Simulation summary

Formula  Case  Method  Remark  Result
solid C14H42Si7 (SMILES C[Si](C)(C)[Si]1([Si](C)(C)C)[Si](C)(C)[Si](C)(C)[Si](C)(C)[Si]1(C)C)  crystal type: molecular, space group: C2, formula units per primitive cell: 2  rev-vdW-DF2  this method missed its lab check on differences between like compounds; this functional's sublimation energies depend on the pseudopotentials  sublimation energy at 0 K without ZPE 121.4 kJ mol⁻¹; ΔH_sub(298 K) estimated as ΔE_static − 2RT 116.4 kJ mol⁻¹; ΔE (crystal → unrelaxed gas-phase molecules) 126.9 kJ mol⁻¹; energy change upon gas-phase geometry optimization of a molecule extracted from the crystal -5.5 kJ mol⁻¹
sublimation 1/2 Ga2(C2H4S2)2(Me)2(s) → GaC3H7S2(g) (C2H4S2 has SMILES [S-]CC[S-])  molecular solid crystallizing in P-1, primitive cell containing 1 formula unit  r2SCAN+rVV10//rev-vdW-DF2  the same calculation in rev-vdW-DF2 missed its lab check on differences between like compounds; a free molecule has an imaginary mode  sublimation energy at 0 K without ZPE 136.9 kJ mol⁻¹; sublimation enthalpy ΔH_sub at 298 K 131.3 kJ mol⁻¹
solid Ir(C5Me5)(allyl)(C2F5) (C2F5 has SMILES F[C-](F)C(F)(F)F)  molecular crystal, space group P-1, Z = 4 in the primitive cell  rev-vdW-DF2  this method missed its lab check on differences between like compounds; this functional's sublimation energies depend on the pseudopotentials  sublimation energy at 0 K without ZPE 121.0 kJ mol⁻¹; ΔH_sub(298 K) estimated as ΔE_static − 2RT 116.0 kJ mol⁻¹; ΔE (crystal → unrelaxed gas-phase molecules) 124.5 kJ mol⁻¹; energy change upon gas-phase geometry optimization of a molecule extracted from the crystal -3.6 kJ mol⁻¹
solid Ti(C11H13N3)(NMe2)2 (C11H13N3 has SMILES CN(Cc1ccc[n-]1)Cc1ccc[n-]1)  crystal type: molecular, space group: P212121, formula units per primitive cell: 4  PBE0-D4//rev-vdW-DF2  the same calculation in rev-vdW-DF2 missed its lab check on differences between like compounds  sublimation energy at 0 K without ZPE 109.3 kJ mol⁻¹; ΔH_sub(298 K) estimated as ΔE_static − 2RT 104.4 kJ mol⁻¹; DFT-D4 dispersion term in the electronic sublimation energy 112.4 kJ mol⁻¹
solid C5H10Si (SMILES C#C[Si](C)(C)C)  molecular crystal, space group P21, 6 formula units per primitive cell  rev-vdW-DF2  this method missed its lab check on differences between like compounds; this functional's sublimation energies depend on the pseudopotentials  sublimation energy at 0 K without ZPE 53.8 kJ mol⁻¹; sublimation enthalpy ΔH_sub at 298 K 49.6 kJ mol⁻¹; ΔE (crystal → unrelaxed gas-phase molecules) 55.6 kJ mol⁻¹; energy change upon gas-phase geometry optimization of a molecule extracted from the crystal -1.8 kJ mol⁻¹
sublimation 1/2 Al2(C7H10NO)2(Me)4(s) → AlC9H16NO(g) (C7H10NO has SMILES [O-]N=C1CC2CCC1C2)  molecular crystal, space group C2/c, Z = 2 in the primitive cell  rev-vdW-DF2  this method missed its lab check on differences between like compounds; this functional's sublimation energies depend on the pseudopotentials  sublimation energy at 0 K without ZPE 173.8 kJ mol⁻¹; ΔH_sub(298 K) estimated as ΔE_static − 2RT 168.8 kJ mol⁻¹
solid Zn(C11H22N2PS2)2 (C11H22N2PS2 has SMILES CC(C)P([S-])(=NC(=S)N1CCCC1)C(C)C)  molecular crystal, P21/c, Z = 4 (primitive cell), ordered model of the disordered structure  r2SCAN-D4//rev-vdW-DF2  the same calculation in rev-vdW-DF2 missed its lab check on differences between like compounds  sublimation energy at 0 K without ZPE 186.4 kJ mol⁻¹; ΔH_sub(298 K) estimated as ΔE_static − 2RT 181.4 kJ mol⁻¹; DFT-D4 dispersion term in the electronic sublimation energy 124.3 kJ mol⁻¹
direct conversion of solid Ta₄Cl₁₆F₄ into Ta₄Cl₁₆F₄ vapor  molecular solid crystallizing in I-4, primitive cell containing 1 formula unit  r2SCAN+rVV10//rev-vdW-DF2  the same calculation in rev-vdW-DF2 missed its lab check on differences between like compounds  sublimation energy at 0 K without ZPE 148.0 kJ mol⁻¹; sublimation enthalpy ΔH_sub at 298 K 143.0 kJ mol⁻¹
SiH₄(cr)  molecular crystal, space group P212121, 4 formula units per primitive cell, hypothetical packing copied from the Ge analogue  r2SCAN-D4//rev-vdW-DF2  the same calculation in rev-vdW-DF2 missed its lab check on differences between like compounds; the crystal has an imaginary mode  sublimation energy at 0 K without ZPE 17.3 kJ mol⁻¹; sublimation enthalpy ΔH_sub at 298 K 12.5 kJ mol⁻¹; DFT-D4 dispersion term in the electronic sublimation energy 10.6 kJ mol⁻¹
the sublimation 1/2 Mn2(CO)10(s) → MnC5O5(g)  molecular crystal, space group C2/c, 2 formula units per primitive cell  r2SCAN-D4//rev-vdW-DF2  the same calculation in rev-vdW-DF2 missed its lab check on differences between like compounds  sublimation energy at 0 K without ZPE 126.8 kJ mol⁻¹; sublimation enthalpy ΔH_sub at 298 K 120.3 kJ mol⁻¹
solid Cr(C5H4Me)2  molecular crystal, space group P21/c, Z = 4 in the primitive cell  PBE0-D4//rev-vdW-DF2  the same calculation in rev-vdW-DF2 missed its lab check on differences between like compounds  sublimation energy at 0 K without ZPE 82.6 kJ mol⁻¹; ΔH_sub(298 K) estimated as ΔE_static − 2RT 77.7 kJ mol⁻¹; DFT-D4 dispersion term in the electronic sublimation energy 89.2 kJ mol⁻¹
solid W(C2HF2N)(CO)5 (C2HF2N has SMILES [C-]#[N+]C(F)F)  molecular crystal, space group P-1, Z = 2 in the primitive cell, hypothetical structure based on the Cr analogue  r2SCAN-D4//rev-vdW-DF2  the same calculation in rev-vdW-DF2 missed its lab check on differences between like compounds  sublimation energy at 0 K without ZPE 96.0 kJ mol⁻¹; sublimation enthalpy ΔH_sub at 298 K 90.3 kJ mol⁻¹; DFT-D4 dispersion term in the electronic sublimation energy 51.3 kJ mol⁻¹
solid Zr(C5H5)(NMe2)2Cl  molecular crystal, space group P21/c, 4 formula units per primitive cell, hypothetical packing copied from the Ti analogue  r2SCAN-D4//rev-vdW-DF2  the same calculation in rev-vdW-DF2 missed its lab check on differences between like compounds  sublimation energy at 0 K without ZPE 85.4 kJ mol⁻¹; ΔH_sub(298 K) estimated as ΔE_static − 2RT 80.5 kJ mol⁻¹; DFT-D4 dispersion term in the electronic sublimation energy 50.0 kJ mol⁻¹
sublimation 1/2 Ga2(mmp)2(Me)4(s) → GaC7H17O2(g)  molecular crystal, space group P21/c, Z = 2 in the primitive cell, hypothetical structure based on the In analogue  PBE0-D4//rev-vdW-DF2  the same calculation in rev-vdW-DF2 missed its lab check on differences between like compounds  sublimation energy at 0 K without ZPE 126.3 kJ mol⁻¹; sublimation enthalpy ΔH_sub at 298 K 120.0 kJ mol⁻¹
solid Hf(C8H11)2Cl2 (C8H11 has SMILES Cc1c[c-](C)cc1C)  molecular crystal, space group C2/c, Z = 2 in the primitive cell, hypothetical structure based on the Zr analogue  PBE0-D4//rev-vdW-DF2  the same calculation in rev-vdW-DF2 missed its lab check on differences between like compounds  sublimation energy at 0 K without ZPE 114.3 kJ mol⁻¹; ΔH_sub(298 K) estimated as ΔE_static − 2RT 109.3 kJ mol⁻¹; DFT-D4 dispersion term in the electronic sublimation energy 118.8 kJ mol⁻¹
direct conversion of solid Nb₂Cl₁₀ into Nb₂Cl₁₀ vapor  molecular crystal, space group C2/m, Z = 3 in the primitive cell  PBE0-D4//rev-vdW-DF2  the same calculation in rev-vdW-DF2 missed its lab check on differences between like compounds  sublimation energy at 0 K without ZPE 106.6 kJ mol⁻¹; sublimation enthalpy ΔH_sub at 298 K 101.6 kJ mol⁻¹; DFT-D4 dispersion term in the electronic sublimation energy 128.9 kJ mol⁻¹